Simulation summary

Task: estimate the rev-vdW-DF2 result for PbGeO₂ (space group Cm).
Answer: ΔHf -1.18 eV/atom

Task: estimate the DFT (PBEsol) result for FeTaO₄ (space group Cmm2) (remark: not the ground state).
Answer: ΔHf -2.13 eV/atom

Q: What does MS2 give for In3Sn (space group Pmmn) (remark: doubtful: it includes the strain energy of another functional's geometry)?
A: The ΔHf is 0.01 eV/atom.

Task: estimate the DFT (PBEsol) result for Sc2InN3 (space group C2/m).
Answer: ΔHf -1.31 eV/atom

Q: What does WC give for BaSrHf₂O₆ (space group I-42m) (remark: doubtful: it includes the strain energy of another functional's geometry)?
A: The ΔHf is -3.60 eV/atom.

Task: estimate the DFT-LDA result for Ge₂Y₂Te₅ (space group P-3m1) (remark: doubtful: it includes the strain energy of another functional's geometry).
Answer: ΔHf -0.76 eV/atom

Task: estimate the SevenNet-0 (machine-learned potential) result for Mg5HgO6 (space group C2/m).
Answer: ΔHf -2.25 eV/atom

Q: What does PET-OMat-S (machine-learned potential) give for CuSe (space group P4/nmm) (remark: doubtful: it includes the strain energy of another functional's geometry)?
A: The ΔHf is -0.08 eV/atom.
As measured, CuSe (P63/mmc) has a formation enthalpy of -39.5 kJ/mol, or -0.205 eV/atom (298 K).

Task: estimate the DFT (PBE) result for ZrVCl₆ (space group Fm-3m) (remark: not the ground state).
Answer: ΔHf -1.69 eV/atom

Task: estimate the DFT (PBEsol) result for Co₃NiCu₃Hg (space group P-6m2).
Answer: ΔHf 0.23 eV/atom

Q: What does DFT (r2SCAN) give for NiAs-type VP (remark: doubtful: a missing or small moment may come from starting with too little spin, or none)?
A: The ΔHf is -0.89 eV/atom.
Experiment gives it a formation enthalpy of -255.2 kJ/mol, or -1.322 eV/atom (298 K).

Q: What does PBE+D3(BJ) give for K₅AuCS (space group R3m) (remark: doubtful: it includes the strain energy of another functional's geometry)?
A: The ΔHf is 0.00 eV/atom.

Q: What does TPSS give for Hg₃SSeTe (space group Imm2) (remark: doubtful: it includes the strain energy of another functional's geometry)?
A: The ΔHf is -0.12 eV/atom.

Task: estimate the MACE-MPA-0 (machine-learned potential) result for CrZrCN (space group P4/mmm).
Answer: ΔHf -0.70 eV/atom

Task: estimate the DFT (PBEsol) result for HfTiVN₃ (space group I4mm).
Answer: ΔHf -1.68 eV/atom

Task: estimate the PBE+D3(BJ) result for GaSb3STe2Se3 (space group Cm).
Answer: ΔHf -0.20 eV/atom